DFT results

Formula  Space group  Functional  Rigidity modulus [GPa]  E-modulus [GPa]  Poisson ratio  Density [g/cm³]  Inverse volume compressibility [GPa]  Universal anisotropy index (5G_V/GR + KV/KR − 6)  experiment
V2Si  Pnma  r²SCAN  104  266  0.28  5.58  202  0.11  V2Si (phase not stated): density = 5.48 g/cm³ (288 to 298 K)
Ag2HgSiTe4  I-42m  r2SCAN+rVV10  13.8  37.7  0.37  6.40  47.8  0.87  -